| Compound | Case | Method | Remark | 0 K thermochemical threshold energy [eV] |
|---|---|---|---|---|
| the gas-phase dissociative ionization e⁻ + CH3CO → CO⁺ + CH3 + 2 e⁻ | parent molecule: acetyl radical | B2GP-PLYP-D3(BJ)//ωB97X-D3(BJ) | not checked against measurements | 14.49 |
| gas-phase ion-pair formation e⁻ + IrCp(C2H4)2 → IrCp(C2H4)⁻ + C2H4⁺ + e⁻ | - | r²SCAN-D4//ωB97X-D3(BJ) | not checked against measurements | 11.45 |
| gas-phase reaction e + Ir(CO)(PH3) → CO⁺ + Ir(PH3) + 2e | - | PBE0-D3(BJ)//ωB97X-D3(BJ) | not checked against measurements | 16.56 |
| gas-phase reaction e + FeH2(CO)2 → CO⁺ + FeH2(CO) + 2e | - | ωB97M-V//ωB97X-D3(BJ) | not checked against measurements; a ground state's spin is unsure | 15.40 |
| gas-phase dissociative electron attachment e⁻ + MoEtCl4 → MoEtCl3⁻ + Cl | - | ωB97M-V//ωB97X-D3(BJ) | not checked against measurements | -0.35 |
| gas-phase ion-pair formation e⁻ + GeH2MeCl → GeH2Me⁺ + Cl⁻ + e⁻ | - | B2GP-PLYP-D3(BJ)//ωB97X-D3(BJ) | not checked against measurements | 7.96 |
| gas-phase dissociative ionization e⁻ + SiH(OMe)2 → SiH(OMe) + OCH3⁺ (rearranged) + 2 e⁻ | - | CCSD(T)//ωB97X-D3(BJ) | not checked against measurements | 10.48 |
| the gas-phase dissociative ionization e⁻ + AlCl(NMe2)2 → AlCl(NMe2) + NMe2⁺ + 2 e⁻ | - | PBE0-D3(BJ)//ωB97X-D3(BJ) | not checked against measurements; a ground state's spin is unsure; the ion is taken intact, though it has a lower isomer | 12.35 |
| gas-phase dissociative electron attachment e⁻ + Zn(allyl)Me → ZnMe + allyl⁻ | - | B2GP-PLYP-D3(BJ)//ωB97X-D3(BJ) | not checked against measurements | 1.97 |
| gas-phase DEA pathway from (CF3CO)2O to the fragment anion CF3CO⁻ and its neutral counterpart CF3CO2 | parent molecule: trifluoroacetic anhydride | PBE0-D3(BJ)//ωB97X-D3(BJ) | not checked against measurements | 2.34 |
| the gas-phase dissociative electron attachment e⁻ + Sc(SH)3 → Sc(SH)2 + SH⁻ | - | CCSD(T)//ωB97X-D3(BJ) | not checked against measurements | 1.81 |
| SnCl3⁻ + NCO channel of dissociative attachment to SnCl3(NCO) in the gas phase | - | PBE0-D3(BJ)//ωB97X-D3(BJ) | not checked against measurements | -0.59 |